Zn2Ag2MgSr (P-3m1, #164) was studied in r2SCAN+rVV10, where its density of states within about 0.2 eV of the Fermi energy equals 0.393 states/eV per atom.
Ta2Ba3O8 (R-3m, #166) was studied in r2SCAN+rVV10, where its ΔEf equals -3.3 eV per atom.
Mn2TiO6 (P-31m, #162) was studied in DFT (PBEsol) (remark: not the ground state), where its ΔEf equals -2.2 eV per atom.
Within AM05, AlGaIn2Sb3As (P1, #1) (remark: doubtful: it includes the strain energy of another functional's geometry) is found to have a ΔEf of -0.1 eV per atom.
TiScGe (P4/nmm, #129) was studied in PET-OMat-S (machine-learned potential), where its Γ-point frequency of the computational cell's topmost phonon branch equals 297.2 1/cm.
CuMn (P4/mmm, #123) (in the unit cell of MnPd) was studied in DFT (r2SCAN), where its avg. NN distance rNN equals 2.710 Å and its average of the 12 shortest interatomic distances from the Cu site equals 2.771 Å.
BaAs3 (C2/m, #12) was studied in PET-OMAD-S (machine-learned potential), where its lowest optical phonon frequency at Γ (imaginary shown as negative) equals 39.42 1/cm.
Experiment gives unstrained HfSe3 (type B, P21/m) a highest zone-centre phonon of 296 cm⁻¹ (Ag diatomic stretching mode, Raman scattering). hafnium triselenide (HfSe3) (P2_1/m, #11) ((001) in-plane biaxial strain of -1%) was studied in rVV10 (remark: without LO-TO splitting), where its ω_max(Γ) equals 253 1/cm.
Within DFT (r2SCAN), Bi4Mg4RbK3 (I4mm, #107) (remark: doubtful) is found to have a hole eff. mass (directional harmonic avg.) of 0.479 m₀.
Within DFT-LDA, Al3Ga2P3N2 (R3m, #160) (remark: doubtful: it includes the strain energy of another functional's geometry) is found to have a ΔEf of -0.6 eV per atom.
SnMgSe2 (P-3m1, #164) was studied in WC, where its theoretical bandgap energy equals 0.2 eV.
Within DFT (PBEsol), CdZnLa (P6_3/mmc, #194) (remark: doubtful: the cell and its end members may not have kept one structure) is found to have a mixing energy relative to LaCd2 and LaZn2 in the P6/mmm structure of 24.46 meV/atom.